Calculated properties

At the DFT (r2SCAN) level, melt-quenched amorphous Si–La–Al–O (20.1 at.% Si, 10.8 at.% La, 5 at.% Al and 64 at.% O) (remark: a learned potential made the glass) shows an energy of formation per atom of -3.199 eV atom⁻¹. According to DFT (r2SCAN), melt-quenched amorphous Si–Ta–Al–O–N (26.9 at.% Si, 6.9 at.% Ta, 2.5 at.% Al, 41.4 at.% O and 22.3 at.% N) (remark: a learned potential made the glass) has an energy of formation per atom of -2.166 eV atom⁻¹. At the r2SCAN+D3 level, melt-quenched amorphous SiAsSe (atomic ratio Si:As:Se = 16:28:56) (remark: a learned potential made the glass) shows an energy of formation per atom of -0.194 eV atom⁻¹. According to DFT (r2SCAN), melt-quenched amorphous Si–La–O–N (29.5 at.% Si, 6.9 at.% La, 52.2 at.% O and 11.4 at.% N) (remark: a learned potential made the glass) has an energy of formation per atom of -2.685 eV atom⁻¹. At the DFT (r2SCAN) level, melt-quenched amorphous Si–Sc–O–N (34.4 at.% Si, 2.2 at.% Sc, 46.3 at.% O and 17.1 at.% N) (remark: a learned potential made the glass) shows an energy of formation per atom of -2.356 eV atom⁻¹. According to DFT (r2SCAN), melt-quenched amorphous Si–Ta–O (29.1 at.% Si, 3.6 at.% Ta and 67.3 at.% O) (remark: a learned potential made the glass) has an energy of formation per atom of -2.924 eV atom⁻¹. At the DFT (r2SCAN) level, melt-quenched amorphous Al–Sr–Si–O (22.1 at.% Al, 11.9 at.% Sr, 7 at.% Si and 59 at.% O) (remark: a learned potential made the glass) shows an energy of formation per atom of -3.173 eV atom⁻¹. At the DFT (r2SCAN) level, melt-quenched amorphous Si–Al–Ti–O–N (20.7 at.% Si, 14.8 at.% Al, 3.5 at.% Ti, 41.4 at.% O and 19.5 at.% N) (remark: a learned potential made the glass) shows an energy of formation per atom of -2.331 eV atom⁻¹. At the DFT (r2SCAN) level, amorphous Si89Sc11 oxide (remark: a learned potential made the glass) shows an energy of formation per atom of -2.978 eV atom⁻¹. According to DFT (r2SCAN), melt-quenched amorphous Si–Al–Ti–O–N (26.9 at.% Si, 7.6 at.% Al, 1.8 at.% Ti, 52.8 at.% O and 10.8 at.% N) (remark: a learned potential made the glass) has an energy of formation per atom of -2.576 eV atom⁻¹. According to r2SCAN+D3, melt-quenched amorphous GeSiTe (atomic ratio Ge:Si:Te = 9:18:73) (remark: a learned potential made the glass) has an energy of formation per atom of 0.039 eV atom⁻¹. At the DFT (r2SCAN) level, melt-quenched amorphous Mg–Si–O–N (23.8 at.% Mg, 19.5 at.% Si, 44.2 at.% O and 12.5 at.% N) (remark: a learned potential made the glass) shows an energy of formation per atom of -2.486 eV atom⁻¹.